{"compound": "VSi2", "space_group": "P6222", "system": "Ti on V's site", "method": "DFT (r2SCAN)", "remark": "not checked against measurements", "formation energy relative to the most stable Ti site in the extreme V-rich limit, where a native defect has zero formation energy [eV]": 0.15, "formation energy relative to the most stable Ti site in the extreme Si-rich limit, where a native defect has zero formation energy [eV]": 0.00, "formation energy relative to the most stable Ti site, at the midpoint of the chemical potential range [eV]": 0.00}
{"compound": "tetragonal zirconium trialuminide (Al₃Zr)", "space_group": "I4/mmm", "system": "Al-site Ti, Al(4d) site in the D0_23 phase", "method": "RPBE", "remark": "not checked against measurements", "formation energy relative to the most stable Ti site in the extreme Al-rich limit, where a native defect has zero formation energy [eV]": 2.84, "formation energy relative to the most stable Ti site in the extreme Zr-rich limit, where a native defect has zero formation energy [eV]": 0.24, "formation energy relative to the most stable Ti site, at the midpoint of the chemical potential range [eV]": 1.21}
{"compound": "cubic rhodium aluminide (RhAl)", "space_group": "Pm-3m", "system": "Rh-site Ti", "method": "DFT-PBEsol", "remark": "not checked against measurements; it's magnetic in only some functionals", "formation energy relative to the most stable Ti site in the extreme Rh-rich limit, where a native defect has zero formation energy [eV]": 4.01, "formation energy relative to the most stable Ti site in the extreme Al-rich limit, where a native defect has zero formation energy [eV]": 0.33, "formation energy relative to the most stable Ti site, at the midpoint of the chemical potential range [eV]": 2.17}
{"compound": "tetragonal tungsten disilicide (WSi₂)", "space_group": "I4/mmm", "system": "Si-site Ti", "method": "DFT (r2SCAN)", "remark": "not checked against measurements", "formation energy relative to the most stable Ti site in the extreme W-rich limit, where a native defect has zero formation energy [eV]": 0.00, "formation energy relative to the most stable Ti site in the extreme Si-rich limit, where a native defect has zero formation energy [eV]": 5.60, "formation energy relative to the most stable Ti site, at the midpoint of the chemical potential range [eV]": 1.46}
{"compound": "monoclinic CuAl intermetallic", "space_group": "C2/m", "system": "Cu-site Ti, Cu (2a) site, unit cell with β = 125°", "method": "RPBE", "remark": "not checked against measurements", "formation energy relative to the most stable Ti site in the extreme Cu-rich limit, where a native defect has zero formation energy [eV]": 0.73, "formation energy relative to the most stable Ti site in the extreme Al-rich limit, where a native defect has zero formation energy [eV]": 0.46, "formation energy relative to the most stable Ti site, at the midpoint of the chemical potential range [eV]": 0.46}
{"compound": "orthorhombic zirconium disilicide (ZrSi₂)", "space_group": "Cmcm", "system": "Si-site Ti, 4c silicon site, first neighbor another silicon atom 2.60 Å away", "method": "RPBE", "remark": "not checked against measurements; it's magnetic in only some functionals", "formation energy relative to the most stable Ti site in the extreme Zr-rich limit, where a native defect has zero formation energy [eV]": 0.75, "formation energy relative to the most stable Ti site in the extreme Si-rich limit, where a native defect has zero formation energy [eV]": 4.78, "formation energy relative to the most stable Ti site, at the midpoint of the chemical potential range [eV]": 2.57}
{"compound": "TaSi2", "space_group": "P6222", "system": "Ti on Ta's site", "method": "RPBE", "remark": "not checked against measurements", "formation energy relative to the most stable Ti site in the extreme Ta-rich limit, where a native defect has zero formation energy [eV]": 0.65, "formation energy relative to the most stable Ti site in the extreme Si-rich limit, where a native defect has zero formation energy [eV]": 0.00, "formation energy relative to the most stable Ti site, at the midpoint of the chemical potential range [eV]": 0.00}
{"compound": "cubic ruthenium aluminide (RuAl)", "space_group": "Pm-3m", "system": "Ru-site Ti", "method": "RPBE", "remark": "not checked against measurements", "formation energy relative to the most stable Ti site in the extreme Ru-rich limit, where a native defect has zero formation energy [eV]": 2.57, "formation energy relative to the most stable Ti site in the extreme Al-rich limit, where a native defect has zero formation energy [eV]": 0.49, "formation energy relative to the most stable Ti site, at the midpoint of the chemical potential range [eV]": 1.53}
{"compound": "orthorhombic dinickel silicide (Ni₂Si)", "space_group": "Pnma", "system": "Si-site Ti", "method": "DFT (r2SCAN)", "remark": "not checked against measurements", "formation energy relative to the most stable Ti site in the extreme Ni-rich limit, where a native defect has zero formation energy [eV]": 0.00, "formation energy relative to the most stable Ti site in the extreme Si-rich limit, where a native defect has zero formation energy [eV]": 1.94, "formation energy relative to the most stable Ti site, at the midpoint of the chemical potential range [eV]": 0.26}
{"compound": "tetragonal molybdenum disilicide (MoSi₂)", "space_group": "I4/mmm", "system": "Mo-site Ti", "method": "RPBE", "remark": "not checked against measurements", "formation energy relative to the most stable Ti site in the extreme Mo-rich limit, where a native defect has zero formation energy [eV]": 2.84, "formation energy relative to the most stable Ti site in the extreme Si-rich limit, where a native defect has zero formation energy [eV]": 0.00, "formation energy relative to the most stable Ti site, at the midpoint of the chemical potential range [eV]": 0.00}
{"compound": "orthorhombic rhodium silicide (RhSi)", "space_group": "Pnma", "system": "Si-site Ti", "method": "DFT-PBEsol", "remark": "not checked against measurements", "formation energy relative to the most stable Ti site in the extreme Rh-rich limit, where a native defect has zero formation energy [eV]": 0.00, "formation energy relative to the most stable Ti site in the extreme Si-rich limit, where a native defect has zero formation energy [eV]": 2.69, "formation energy relative to the most stable Ti site, at the midpoint of the chemical potential range [eV]": 0.00}
{"compound": "cubic trimolybdenum silicide (Mo₃Si)", "space_group": "Pm-3n", "system": "Si-site Ti", "method": "DFT (r2SCAN)", "remark": "not checked against measurements", "formation energy relative to the most stable Ti site in the extreme Mo-rich limit, where a native defect has zero formation energy [eV]": 0.00, "formation energy relative to the most stable Ti site in the extreme Si-rich limit, where a native defect has zero formation energy [eV]": 3.63, "formation energy relative to the most stable Ti site, at the midpoint of the chemical potential range [eV]": 1.68}